First-principles data

H2O* on dmbd-precovered Ru(10-15) (1.2 dmbd/nm²), 1.69 nm² cell, dmbd: 2,3-dimethylbutadiene | RPBE//rev-vdW-DF2 (remark: the same calculation in rev-vdW-DF2 missed its lab check on clean surfaces) | ΔE_ads (negative for stable adsorption) -0.34 eV
CF2 adsorbed on bare tetragonal W2N(001), of the β-Mo2N type, coverage 0.68 per nm², intact | rev-vdW-DF2 (remark: the same calculation in r2SCAN+rVV10 missed its lab check; the surface is metastable, as it has a lower form; at best metastable, as a reacted form is lower in r2SCAN+rVV10) | binding energy to the surface (negative if bound) -2.84 eV